cleavage of Si-C in SiF3-CH2NH2(aq) under acid hydrolysis by H3O⁺, cluster model of an as-deposited or plasma-exposed low-k dielectric film, associative pathway, 3 additional explicit waters, etchant concentration 1 mol/L | r²SCAN-D4/SMD//B3LYP-D4 (remark: this method missed its lab check) | ΔG of the reactant complex vs. separated reactants (25 °C): -16.4 kJ/mol | Gibbs energy of the first transition state relative to the separated reactants (2 Si-O bonds form, 25 °C): 3.2 kJ/mol | G_rel of the intermediate (adduct, 25 °C, separated reactants as reference): -35.3 kJ/mol | relative free energy of TS2 at 25 °C (Si-C cleavage and H transfer, separated reactants taken as zero): 68.6 kJ/mol | ΔGPC relative to isolated reactants (T = 25 °C): -146.0 kJ/mol
In-Ga-Zn oxide (amorphous, 2:1:3 metal atomic ratio), O atom (bonded to 2 In, 1 Ga and 1 Zn at 1.98 to 2.22 Å), pristine, quenched model 3 | r²SCAN (remark: such values missed their lab check; a learned potential made the glass) | oxygen-17 quadrupolar coupling C_Q: 3.94 MHz | ηQ: 0.14
HfH(NH2)Cl2(a) → HfH(NH2)Cl(a) + Cl(a) on HfN(100)-Hf/N | RPBE//rev-vdW-DF2 | reaction barrier measured from the adsorbed reactant: 0.88 eV
fluorite CaF2, Y(Ca)–O(F) center, charge 0, atom: O with 1 Y at 2.09 Å and 3 Ca at 2.30 Å, part of the defect | HSE06 ΔSCF on r²SCAN geometries (remark: such values missed their lab check) | O 1s XPS chemical shift vs. O on the F site (q = -1): 1.35 eV
Ge/1T-HfS2 monolayer (single adatom) | rev-vdW-DF2 (remark: not checked against measurements) | E_ads (vs. isolated atom, negative = bound): -2.409 eV
AsGa, H(i)–Te(As) center, most stable configuration of each charge state | HSE06 (remark: the pair may not be bound) | formation energy change ΔE_form at the VBM for defect charge +2 and a -1.5% hydrostatic change in cell volume: 190 meV | formation energy change ΔE_form at the VBM for defect charge +2 and a +1.5% hydrostatic change in cell volume: -183 meV | E_f(ε) − E_f(0) for charge state q = +2 with EF at the VBM, biaxial strain ε = -2% in the (001) plane, most favorable orientation: 421 meV | E_f(ε) − E_f(0) for charge state q = +2 with EF at the VBM, biaxial strain ε = +2% in the (001) plane, most favorable orientation: -24 meV | formation enthalpy change of the defect in charge state +2 with uniaxial loading along [110] to -1% strain, preferred orientation, Fermi energy at the valence-band edge: 177 meV | formation enthalpy change of the defect in charge state +2 with uniaxial loading along [110] to +1% strain, preferred orientation, Fermi energy at the valence-band edge: -20 meV
amorphous phase of Ga2O3, one triplet O2 molecule, bottleneck of one cell, d(center–nearest atom) = 1.44 Å in the unperturbed host, guest–host d_min = 2.16 Å for O···Ga | r²SCAN+rVV10 (remark: not checked against measurements; a learned potential made the glass; bonds of the glass change; the search can miss sites where the gas takes an electron or reacts; the gas only turns or shifts at the saddle; the gas is partly an ion, which semilocal DFT favours; some of the gas's spin passes to the glass; the barrier is only a lower bound for its path; a lower path may be missing) | Ea for permeation (highest transition state on the easiest route through the glass vs. the free gas): 3.49 eV | migration energy Em (deepest site to the peak of the lowest-barrier path across the glass): 3.55 eV | ZPE correction to the permeation barrier: 0.05 eV
amorphous phase of Si4O5N2, reaction Si-O + H2 → Si-H + H-O of one molecule with one Si-O bond, scission of a representative 1.63 Å bond, with 2 O and 2 N around the attacked silicon and 2 Si subtending 152° at the leaving oxygen | r²SCAN+rVV10 (remark: a learned potential made the glass; the highest of 2 saddles) | ΔZPE‡ relative to the separated gas molecule and glass host: 0.16 eV
Mo2C in Pbcn, Pt on Mo's site, rich limits set by the pure elements or spontaneous vacancies, ignoring other compounds | optB86b-vdW on r²SCAN geometries (remark: not checked against measurements) | dissolution energy of Pt from bulk Pt (Mo-rich): 1.59 eV | dissolution energy of Pt from bulk Pt (C-rich): 1.31 eV
a single Zn adatom on Si(100)-(2×1), with one H on each dimer atom | rev-vdW-DF2 (remark: the same calculation in r2SCAN+rVV10 missed its lab check on barriers) | adatom migration barrier for hopping in the most favourable direction: 0.060 eV | activation energy for surface diffusion by hopping, second-lowest-barrier direction: 0.072 eV
monoclinic HfO2 in P2_1/c, Zr(Hf)–F(O) center, defect charge +1, O site with CN = 3, host d(O–Hf) = 2.04–2.14 Å | r²SCAN | Bader charge on a single O atom at 2.0 Å from the defect centre, the lower of 2 distinct values there: -1.36 e | Bader charge of one O atom 2.0 Å from the defect center (higher value of the 2 types at that distance): -1.30 e | Bader charge of one O atom 2.2 Å from the defect center: -1.30 e | Bader charge of one O atom 2.4 Å from the defect center: -1.35 e | Bader charge of one Hf atom 2.7 Å from the defect center: 2.65 e | Bader charge of one Hf atom 2.8 Å from the defect center: 2.67 e
aqueous [As(H3SiO4)2(OH)], trigonal pyramidal, singlet, ligand bound by 2 O, protonated at O ×6; ligand, in any protonation state: silicate | B3LYP-D4/C-PCM with no outer waters | shortest As–O(ligand) bond length: 1.800 angstrom | longest As–O ligand donor-atom distance: 1.827 angstrom | As–O distance to the hydroxido ligand: 1.819 angstrom